DFT results

1. SiO₂/Si(110) stack, O atom (bonded to 3 Si at 1.76 to 1.81 Å; 2.4 Å from the defect's centre; 0.3 Å into the Si from the interface) at interstitial H (charge +1; 0.1 Å into the amorphous SiO2 from the interface) in a stack: HSE06 ΔSCF (remark: atoms' shifts narrowly missed their lab check; one small model of the interface; atoms move off their sites; includes this model's interface dipole) O 1s CLS vs. mean BE inside defect-free a-SiO₂ 1.29 eV
2. a single In adatom on Si(100)-(2×1), with one OH and one H on each dimer, and every OH on the same side of the row: transition-state theory on rev-vdW-DF2 with r²SCAN+rVV10's prefactor (remark: the same calculation in r2SCAN+rVV10 missed its lab check on barriers) hopping rate per path in the second easiest direction at 25 °C 170 s⁻¹, hopping rate per path in the second easiest direction at 100 °C 16000 s⁻¹, hopping rate per path in the second easiest direction at 250 °C 2.9e+06 s⁻¹, hopping rate per path in the second easiest direction at 400 °C 5.3e+07 s⁻¹
3. O-site C with added H close to the a-Al₂O₃/a-InGaZn₄O₇ interface, within non-crystalline InGaZn₄O₇, 1.9 Å from interface no. 1: HISS (remark: one site in one model; includes a wider rearrangement of the stack; an unsure charge correction; the passivant doesn't stay bonded at the defect; not checked against measurements) binding energy of H relative to a free H atom (positive if bound), Fermi level at the VBM of amorphous InGaZn₄O₇ 5.51 eV, hydrogen binding energy (positive when bound, relative to the free atom) for a midgap Fermi level in amorphous InGaZn₄O₇ 3.81 eV
4. zirconium trialuminide (space group I4/mmm), DO₂₃, stretched along [001] with transverse and shear stresses relaxed: RPBE (remark: past the first instability in r2SCAN) true tensile stress σ at ε = 15% 18.2 GPa, true tensile stress σ at ε = 17.5% 18.9 GPa, true tensile stress σ at ε = 20% 18.7 GPa, true tensile stress σ at ε = 22.5% 17.1 GPa
5. Cl dopant at the O site of amorphous In-Zn-O with cation ratio In:Zn = 5:1, oxygen position formerly bound to one zinc (1.90 Å) and two indium atoms (2.09, 2.22 Å): HISS (remark: a learned potential made the glass; not checked against measurements; one site in one model) Fermi level, counted upwards from the conduction band minimum, at which the ion takes two electrons and parts into a neutral O vacancy and a distant ion (charge +1) 1.76 eV
6. sodium chloride (space group Fm3̄m): RPBE a-axis lattice constant 5.849 angstrom [experiment: a = 5.64 Å (cubic)]
7. H interstitial near the Si₃N₄–Si(111) interface, 0.6 Å deep in the amorphous Si₃N₄ measured from interface #1, number of bonds: 1 to N for charge +1 e, 1 to Si for charge -1 e: HISS (remark: one site in one model; its rebonding leaves an atom further out short of a bond; the same calculation in HSE06 missed its lab check) effective Hubbard correlation energy U of the defect at charge 0 -0.94 eV
8. wurtzite GaN (space group P63mc), B on Ga's site next to Zn on Ga's site, in its lowest form at each charge: r2SCAN meta-GGA (remark: not checked against measurements) acceptor level (0/-) above E_v 0.13 eV, pressure coefficient of the (0/-1) transition level relative to the valence band maximum -39 meV/GPa, d[E_C − ε(0/-1)]/dP 75 meV/GPa